Calculated properties

Ge (P43212), (001) surface, 5.3 Å film, hydrogen-capped by DFT (r2SCAN) (remark: doubtful: it includes the strain energy of another functional's geometry) => surface energy γ relative to the bulk crystal and gas-phase H2 0.418 J/m^2
CsCd4P3 (R-3m), (11-20) surface, 8.7 Å film by r2SCAN+D3(BJ)-ATM => EA 3.34 eV
zinc-blende BP (F-43m), (110) surface, 20.8 Å film by r2SCAN+D3(BJ) => E_vac − E_VBM 5.66 eV
Ga4C3 (R-3m) by DFT (PBE) (remark: doubtful: the gap is so narrow that the bands may be inverted) => electron effective mass m* 0.21 m0
As1 Ga3 P1 Sb1 (Imm2), neutral P-on-Sb antisite, supercell size: 30 atoms by DFT (PBEsol) => calculated largest energy gap near the Fermi level 0.337 eV, calculated energy gap between occupied and unoccupied states 0.337 eV
B2 Ba1 Cu2 O6 (I4/mcm) by DFT (PBE) (remark: not the ground state) => net spin moment 0.18 μB/atom
Ga4 P1 Sb3 (P-43m) by DFT (PBE) => transverse acoustic velocity v_T in polycrystalline form 2.501 km s⁻¹, Debye temperature from elastic wave velocities 273.5 K
PbRuO4 (P-421m) by DFT (PBEsol) => ΔE_f -1.03 eV per atom
C1 Ca1 F1 K1 O3(11-20) surface (P-6m2), 5.2 Å thick film by vdW-DF-cx => EA 1.23 eV
B2 C1 Te1 (R3m), sheet, 4 ML by DFT (LDA) (remark: doubtful) => workfunction 3.18 eV
FeB-type TiSi (Pnma), (001) surface, 7.4 Å film by DFT (PBEsol) => electronic DOS in a window of about ±0.2 eV centered on the Fermi energy 1.004 states/eV per atom
NaLiCl2 (P4/mmm), (110) surface, 13.4 Å film by DFT (PBE) => EA 1.32 eV
In1 La2 Ni2(100) surface (P4/mbm), 15.0 Å thick film by DFT (PBEsol) => mean distance to the closest neighbouring atom 2.698 angstrom, film thickness measured between the outermost atomic centers 13.85 angstrom, closest atom–atom distance 2.439 angstrom
Zr3TiSe8 (Pmm2) by HSE03 (remark: doubtful: differences from other cells or methods may come from unequal k-meshes, smearings or other settings) => calculated band gap 0.92 eV
Rb2CdHgF6 (Fm-3m) by WC (remark: doubtful) => harmonic mean of the directional hole effective masses 0.858 m0
hexagonal niobium disilicide(0001) surface, 4.4 Å thick film by DFT (r2SCAN) => workfunction 4.33 eV; vs lab value: NbSi2 (P6222): work function 4.34 eV
La2 O2 S1 Te1 (Aem2) by DFT (PBE) => density 5.997 g/cm3, mean distance to the closest neighbouring atom 2.437 angstrom, unit-cell parameter a 6.168 angstrom, lattice constant b 13.79 angstrom, length of lattice vector c 6.115 angstrom, mean nearest-neighbour distance of S 2.473 angstrom
Ge1 N2 O1 Si1 (Cm), neutral Ge monovacancy, supercell size: 30 atoms by DFT (PBEsol) => average outward displacement of the defect's nearest neighbors -0.098 angstrom, largest displacement magnitude among host-lattice atoms 0.508 angstrom
Mg1 O2 Zn1 (Ima2), neutral O monovacancy (next to 1 Mg and 3 Zn), 32-atom simulation cell, with respect to the elemental phases by r2SCAN+D3(BJ) (remark: doubtful: it includes the strain energy of another functional's geometry) => defect formation enthalpy ΔH_f 4.84 eV
VSnSe4 (P2/m), sheet, 1 layer by PBE+D3(BJ) => cleavage energy 0.47 J/m^2
Cr1 S4 Ti1 (P2/m), sheet, 1L by DFT (r2SCAN) => net spin moment 0.36 μB/atom
Ag1 Al1 Rh1 Ru1 (F-43m) by DFT (PBE) (remark: without LO-TO splitting) => ω_max(Γ) 255 cm^-1
CuGaOS (P3m1), (11-20) surface, 6.9 Å film by DFT (PBEsol) => mean distance to the closest neighbouring atom 2.024 angstrom, film thickness measured between the outermost atomic centers 6.716 angstrom, closest atom–atom distance 1.844 angstrom
Hf3TiS8 (P2/m), sheet, 1 layer by PET-OMat-S+D3(BJ) (machine-learned potential) => cleavage energy 0.42 J/m^2
zero-dimensional perovskite tetracesium lead hexabromide by PET-OMat-S (machine-learned potential) => ΔE_f -1.72 eV per atom
Hg2 Se1 Te1(11-20) surface (R3m), 6.7 Å thick film by DFT (PBE) => EA 4.31 eV
Mg4ZnO5 (R-3m), Cu substituting for Zn, 1 in 4 by DFT (PBE) => net spin magnetisation per cell 1.001 μB, maximum site-projected spin moment 0.598 μB
Bi2 Li1 Na1 O6 (R32) by DFT (PBEsol) (remark: doubtful) => harmonic mean of the directional hole effective masses 3.787 m0
lithium hexafluoroniobate (R-3), neutral Cu in an interstitial position, -2% biaxial strain in the (0001) plane (cubic {111}), 32-atom supercell by DFT (r2SCAN) => calculated largest energy gap near the Fermi level 1.234 eV, calculated energy gap between occupied and unoccupied states 0.023 eV
Ni5 Pt3 Si8 (Pm) by DFT (PBE) => unit-cell parameter a 5.335 angstrom, lattice constant b 3.468 angstrom, length of lattice vector c 11.64 angstrom
Ag1 As1 I1 P1 (Pmm2), Si dopant on an As site, 1/8 substitution by r2SCAN+rVV10 (remark: doubtful: it includes the strain energy of another functional's geometry) => energy of substitution 0.69 eV
Al2 As3 Ga2 Sb1 (Pmm2) by DFT (r2SCAN) => electron effective mass m* 0.15 m0